First-principles data

Compound  Symmetry  Case  Theory  Remark  Result
Mo36Si24N40 in amorphous form  -  melt-quench model  PBEsol  a learned potential made the glass  mass density (ρm) 6.26 g/cm^3
amorphous In-Zn-O with In:Zn = 1:3  -  Zn atom (neighbours O at 1.88, 1.89 and 1.90 Å; nearest metal Zn at 2.74 Å; 2.22 Å from the defect) at an O vacancy (charge +2; the missing O was bonded to 1 In and 3 Zn; nearest metals Zn at 2.2 Å, Zn at 2.2 Å, In at 2.6 Å, Zn at 2.6 Å and Zn at 3.5 Å)  r2SCAN  not checked against measurements; a learned potential made the glass; without the cell's charged background, about 0.2 eV higher per unit of positive charge; with the core hole its sign may differ  initial-state contribution to the Zn 1s binding energy shift from the average over Zn atoms in the defect-free film 0.96 eV; initial-state contribution to the Zn 1s binding energy shift, referenced to the same atom with no defect present 1.02 eV
h-BN  P63/mmc  C on N's site, net spin 1 μB at charge 0 and 0 μB at charge -1  HSE06  such energies were too low in their lab check  photon energy of vertical emission on electron capture at charge 0, if radiative 2.70 eV; vertical photoionisation energy for electron release from charge state -1 3.53 eV; vertical PL energy, valence band hole captured by the defect at q = -1 2.01 eV; Franck-Condon photoionization energy for hole release from charge 0 2.85 eV
product complex for the gas-phase protonolysis reaction InHF2 + H2 → InH2F + HF  -  spin singlet  ωB97X-D3(BJ)  -  entropy minus the summed entropies of the isolated reactants, all at 1 bar and 298 K -109.1 J/(mol K); fluorine–hydrogen interatomic distance for the additional bond joining the reactants 1.37 Å; Mayer bond order of the additional F–H bond between the two reactants 0.26; Hirshfeld partial charge summed over the first reactant's atoms -0.04 e
a regular Si-O bond near the interface of Si4O5N2 on Si(001)  -  1.3 Å into the Si from interface 2, total charge 0, reaction: Si-O + H2 → Si-H + H-O  r2SCAN+rVV10  one path at one site in one model; not checked against measurements  IS energy referenced to the separated reactants, neutral site and gas-phase H2 0.94 eV; transition-state energy, ETS, with the bare neutral site and H2 in the gas phase as the energy zero 2.08 eV; EFS − E(site⁰) − E(H2, gas) 0.99 eV
amorphous In-Ga oxide (In:Ga = 1:5)  -  In atom (with a share of the trapped electrons; neighbours O at 2.09, 2.18, 2.23 and 2.42 Å; nearest metal Ga at 2.58 Å; 3.24 Å from the defect) at an O vacancy holding one H (charge -1; as H on metal; the missing O was bonded to 3 Ga; nearest metals Ga at 1.7 Å, Ga at 1.8 Å, Ga at 2.2 Å, In at 3.2 Å and Ga at 3.4 Å)  HSE06 on r2SCAN geometries  such values missed their lab check, which had only other elements; a learned potential made the glass; metals trap two of the electrons, and in HSE06 such forms are almost never as stable as charge +1  ¹¹⁵In NMR quadrupolar coupling parameter C_Q -345 MHz; EFG tensor asymmetry 0.68
clean Si(100)-p(2×2) surface with asymmetric dimers  -  Cl atom (bonded to Mo, and to Si of the surface) of intact adsorbed MoO2Cl2, at a coverage of 0.85/nm²  r2SCAN ΔSCF on r2SCAN+rVV10 geometries  not checked against measurements; at best metastable, as a reacted form is lower  Cl 2p3/2 binding energy minus that of Cl bonded to Mo in gaseous MoO2Cl2 -1.75 eV; Cl 2p3/2 binding-energy shift excluding final-state relaxation, relative to Cl bound to Mo in gaseous MoO2Cl2 0.53 eV; final-state term of ΔBE(Cl 2p3/2) vs. gas-phase MoO2Cl2 (reference Cl bonded to Mo) -2.28 eV
(0001)-oriented wurtzite-type AlN between Ru(0001) electrodes at zero bias  -  8 cation planes thick, hcp Ru strained to fit the film, abrupt single-domain model, with 1/3 N removed for each outermost cation at its top interface, polarized toward the top interface  r2SCAN+rVV10  not checked against measurements  out-of-plane electric field E_film (negative if opposed to the polarization P) -13.9 MV/cm
an extra Al atom in amorphous Ta36Si14N50  -  relaxed from the largest voids, mean over sites  r2SCAN  this method missed its lab check; a learned potential made the glass; the glass settled further at some sites; an estimate, as the glass settled further at some sites; single hops understate the barrier to diffusion  insertion energy at the transition state of the easiest hop, with respect to bulk Al 1.10 eV
amorphous In-Ga-Zn oxide (In:Ga:Zn = 3:1:1)  -  In atom (bonded to 5 O at 2.11 to 2.17 Å), defect-free, quenched sample 8  r2SCAN  such values missed their lab check, which had only other elements; a learned potential made the glass; the sign means little, as η is near 1  ¹¹⁵In NMR quadrupolar coupling parameter C_Q -132 MHz; EFG tensor asymmetry 0.96
a-In–Ga–Zn–O with cation ratio In:Ga:Zn = 5:1:3  -  O atom (bonded to 2 In, 1 Ga and 1 Zn; 2.94 Å from the defect) at interstitial H (charge -1; as a hydroxyl; nearest metals Zn at 2.5 Å, Zn at 2.8 Å, In at 2.8 Å, In at 2.8 Å and Zn at 2.8 Å)  LAK on r2SCAN geometries  such values missed their lab check; a learned potential made the glass; it may ionize in a larger cell; metals trap two of the electrons, and in HSE06 such forms are almost never as stable as charge +1; includes a lasting rearrangement of the glass  C_Q (e²qQ/h) of ¹⁷O -2.06 MHz
hydroxylated α-Al2O3(0001), with 15.3 bridging OH per nm²  -  etch step *Al + *OH + HF(g) + H2O(g) → *Al-F + H2O(g) + H2O(g) (HF turning OH into H2O, with H2O as the proton's relay), 1.37 nm² cell  RPBE//r2SCAN+rVV10  not checked against measurements; a surface atom is also pulled from its site  ΔE (separated reactants → separated products) 1.03 eV; reaction energy from the separated reactants to the adsorbed products, before desorption 0.43 eV
O vacancy with added H near the amorphous La2O3/amorphous SiO2 interface  -  1.8 Å deep in a-La2O3, measured from interface 1  HSE06  one site in one model; the passivant doesn't stay bonded at the defect  net spin magnetic moment in charge state +2 1 Bohr magnetons; closest-neighbor bond length of the H atom, to O, charge state +2 0.977 Å; IAO partial charge on H (charge state +2) 0.36 e; Hirshfeld spin moment of the La atom carrying the most spin, charge state +2 0.34 Bohr magnetons
vitreous MgSiO3  -  one Ne atom, at one cell's bottleneck, in a ring of 1 Mg, 4 Si and 5 O atoms, centred 1.77 Å from the nearest atom of the undisturbed glass, closest contact Ne to O 2.28 Å, at the transition state  r2SCAN+rVV10  a learned potential made the glass  Ne Bader charge -0.06 e; maximum displacement magnitude among the glass matrix atoms 0.55 Å; E_strain (glass) 0.63 eV
the reaction Si2Cl6* → SiCl2SiCl3* + Cl* on Si-terminated TaSi2(10-12) precovered with 6.5 Br per nm²  -  1.53 nm² cell  harmonic transition-state theory on optB88-vdW//rev-vdW-DF2  the same calculation in rev-vdW-DF2 missed its lab check on clean surfaces' barriers; the barrier may be too high, as the path starts above the reactants' lowest state; the layer rearranges into a higher form than its reference, and a lower one may exist; DFT didn't follow the whole path; may be too fast, as any rise to the separated fragments isn't counted  log10 k_fwd (s⁻¹) at 200 °C -12.0; log10 k_fwd (s⁻¹) at 300 °C -7.8; log10 k_fwd (s⁻¹) at 400 °C -4.9; log10(reaction probability per collision from the gas) at 300 °C, site blocking by the layer ignored -19.7
O-deficient site (V_O) with 2 H added, close to the a-SiO2/a-InGaZnO4 interface  -  3.1 Å deep in a-InGaZnO4, measured from interface 2  HSE06  one site in one model; not checked against measurements  binding energy of 2 H relative to free atoms (positive = bound), with the Fermi level at the conduction band minimum of amorphous InGaZnO4 5.14 eV
heavily Te-doped GaAlAs2 (P-4m2) with 3.12% substitution on the As sublattice (6.8×10²⁰ cm⁻³)  -  ordered alloy, neutral dopants in a periodic supercell, undoped r2SCAN lattice parameters  r2SCAN  the same calculation in HSE06 missed its lab check  [m_opt(SOC) − m_opt(no SOC)]/m_opt(no SOC) for the rigid-band pristine host with the same number of electrons 0.0 %
MnCl2(10-14) facet  -  reaction MnH* + Cl* → Mn vacancy + MnHCl(g) at a top Mn atom (originally bonded to 5 Cl), lateral cell area of 1.58 nm²  ωB97M-V//r2SCAN+rVV10  not checked against measurements  desorption energy (E_des) of the etch product 2.75 eV
4H-carborundum  P63mc  C interstitial paired with a C interstitial, net magnetization 0 μB (q = +2), 1 μB (q = +1)  DD-r2SCAN  -  (+2/+1) double donor level above the valence band 0.44 eV; (+2/+1) double donor level below the conduction band 3.06 eV
the gas-phase dissociative ionization e⁻ + Pt(MeCp)HMe2 → Pt(MeCp)HMe⁺ + CH3 + 2 e⁻  -  -  ωB97M-V//ωB97X-D3(BJ)  not checked against measurements  Eth (thermochemical, 0 K) 9.23 eV
amorphous InGaZnO4 of low density (5.24 g/cm³)  -  O atom (of those within 4 Å) whose 1s level changes most at an O vacancy (charge 0)  HSE06 ΔSCF on r2SCAN geometries  not checked against measurements; a learned potential made the glass; some sites aren't minima in HSE06; some sites include a lasting rearrangement of the glass  mean O 1s core-level binding-energy shift over the 8 sites bonded to 1 In, 1 Ga and 1 Zn (relative to the O mean in the defect-free film) -0.38 eV
amorphous Ga-Zn-O with Ga:Zn = 1:1  -  Zn atom (bonded to 4 O; 2.53 Å from the defect) (the lower in coupling of 2 such) at an O vacancy holding two H (charge +2; as one H on metal and a hydroxyl; the missing O was bonded to 1 Ga and 2 Zn; nearest metals Ga at 1.7 Å, Zn at 2.1 Å, Zn at 2.1 Å, Zn at 2.9 Å and Zn at 3.8 Å)  LAK on r2SCAN geometries  such values missed their lab check; a learned potential made the glass  ⁶⁷Zn C_Q -29.3 MHz
antipolar orthorhombic (Pbca) Hf0.5Zr0.5O2 with Ba on 3.12% of the cation sites and compensating vacancies on 1.56% of the O sites  -  clamped to the polar phase's (111) plane at +3% biaxial strain, in its own lowest orientation, one quasi-random Zr16Hf15BaO63 cell  r2SCAN+rVV10  -  O effective coordination number 3.3; average bond length lav of O 2.153 Å
Zn on Hf's site near the interface of amorphous HfO2 on amorphous InGa3Zn2O8  -  1.3 Å into the amorphous HfO2 from interface 2, at a site bonded to 6 O  HSE06  one site in one model  net spin magnetic moment in charge state -2 0.00 Bohr magnetons; closest-neighbor bond length of the Zn atom, to O, charge state -2 2.043 Å; IAO partial charge on Zn (charge state -2) 1.53 e
vacancy-compensated Mg-doped HfO2 in the antipolar Pbca structure, 6.25% Mg on cation sites, 3.12% V_O on O sites  -  -2% biaxial strain relative to the polar phase's (111) plane, lowest-energy orientation for this phase, one Hf30Mg2O62 SQS cell  r2SCAN+rVV10  not checked against measurements  computed band gap (counting any defect levels) 4.49 eV
H_i near the interfaces of Hf0.5Zr0.5O2 with a SiO2 interlayer on Si(001)  -  3.1 Å into the amorphous Hf0.5Zr0.5O2 from interface 2, the first interface of SiO2 with Hf0.5Zr0.5O2, bonded to 1 O at charge +1, bonded to 2 Hf + 1 Zr at charge -1  HSE06  one site in one model; a metastable level; the H stays a proton, with its electrons on the stack's own atoms; this method missed its lab check  ε(0/-1) − E_VBM, Si 0.73 eV; energy from the 0/-1 defect level up to the conduction band minimum of silicon 0.39 eV; Et − Ev (0/-1), a-SiO2 4.21 eV; trap depth below the conduction band of amorphous SiO2, 0/-1 transition 3.27 eV; Et − Ev (0/-1), a-Hf0.5Zr0.5O2 3.88 eV; trap depth below the conduction band of amorphous Hf0.5Zr0.5O2, 0/-1 transition 1.43 eV
BH2I adsorbate on Mo(111)  -  -  rev-vdW-DF2  some starts fell apart, so it may be short-lived  ΔZPE of adsorption 0.02 eV; net adsorbate charge (Bader partitioning of the electron density) -0.08 e; ΔΦ upon adsorption (1 adsorbate per 1.2 nm²) -0.24 eV; highest harmonic wavenumber of the adsorbate 2697 1/cm
monoclinic zirconium oxide  P21/c  O interstitial, net magnetization 0 μB (q = 0), 1 μB (q = -1)  HISS  a lower electronic state was found; one charge is never the lowest (negative U); such values missed their lab check  vertical photoionisation energy for electron release from charge state -1 6.04 eV
bare tetragonal SrTiO3(001), TiO2-ended  -  ordered monolayer of the sulfonic acid C18H38O3S (R-SO3H → RSO3* + H*, R = octadecyl, H* on a surface anion), coverage 2.2 molecules nm⁻², 2 per surface cell  BEEF-vdW on rev-vdW-DF2 geometries  this kind of calculation missed its lab check; such changes were mostly too negative  work function change upon coating (vacuum level shift, no band bending) -0.06 eV
gallium(III) phosphide  -  Si atom occupying a Ga lattice site paired with a missing Ga atom, spin-3/2 center with charge +1, near-Cs symmetry  PBEsol on HSE06 geometries  the ground state is unsure; not a gapped ground state in this method  combined contribution of all gallium atoms to the net spin magnetisation 0.33 electrons; combined contribution of all phosphorus atoms to the net spin magnetisation 2.66 electrons; combined contribution of all silicon atoms to the net spin magnetisation 0.02 electrons
surface reaction SiHCl3(ads) → SiHCl2(ads) + Cl(ads) on CoSi(100) (Co/Si termination, Co precoverage 20.5 nm⁻²)  -  simulation cell of 1.17 nm² in the surface plane  harmonic transition-state theory on rev-vdW-DF2  this method missed its lab check on clean surfaces' barriers; it may split as it lands; further bonds break past the saddle  log10 k_fwd (s⁻¹) at 200 °C 10.1; log10 k_fwd (s⁻¹) at 300 °C 10.6; log10 k_fwd (s⁻¹) at 400 °C 10.8
amorphous In-Ga oxide (In:Ga = 3:1)  -  O atom (of a hydroxyl; neighbours In at 2.19 Å (which has 5 O), In at 2.21 Å (6 O); H at 0.972 Å; 0.97 Å from the defect) at interstitial H (charge +1; as a hydroxyl; nearest metals In at 2.4 Å, In at 2.6 Å, Ga at 2.8 Å, In at 2.8 Å and In at 3.0 Å)  r2SCAN with half a core hole  such values missed their lab check; a learned potential made the glass; includes a lasting rearrangement of the glass  O K-edge onset energy relative to that of the same atom in the defect-free cell 2.31 eV; change in oxygen K-edge X-ray absorption centroid energy from that of the same atom without the defect 1.22 eV